We ran r²SCAN on Li5SmZn2 [P4/mmm] (remark: 4f moments left out) and found that its magnetization M is 0.00 μB per atom.
We ran r²SCAN on Ti2VCo3B3 [Amm2] and found that its magnetization M is 0.00 μB per atom.
We ran r²SCAN+U on Sr2CrVO6 [Fm-3m] and found that its magnetization M is 0.00 μB per atom.
We ran r²SCAN+rVV10 on KLi2Ag3S3 [P63/mcm] and found that its magnetization M is 0.00 μB per atom.
When NaBaNbO4 [P-3m1] is calculated with GGA-PBE, the magnetization M is 0.00 μB per atom.
When Li4MgNiSn2 [R3m] is calculated with r²SCAN, the magnetization M is 0.00 μB per atom.
We ran GGA-PBE on LiCrC [F-43m] and found that its magnetization M is 0.63 μB per atom.
We ran r²SCAN on La4OsI5 [C2/m] and found that its magnetization M is 0.00 μB per atom.
We ran r²SCAN on BiCoO3 [R3] and found that its magnetization M is 0.40 μB per atom.
We ran r²SCAN+rVV10 on HgFe2Se4 [I-42m] (remark: the magnetic order is undecided) and found that its magnetization M is 0.00 μB per atom.
We ran GGA-PBE on Ba2CdP2 [Ibam] and found that its magnetization M is 0.00 μB per atom.
When HfMnIr2 [P4/mmm] is calculated with r²SCAN, the magnetization M is 0.00 μB per atom.
We ran r²SCAN+rVV10 on SnIr2Se5 [P2/m] and found that its magnetization M is 0.00 μB per atom.
We ran r²SCAN on NiSi3P4 [P-43m] and found that its magnetization M is 0.00 μB per atom.
When Ag2Ba9As2S7 [R-3m] is calculated with GGA-PBE, the magnetization M is 0.00 μB per atom.
When BiReO4(TeO3) [Pmn2_1] is calculated with r²SCAN, the magnetization M is 0.00 μB per atom.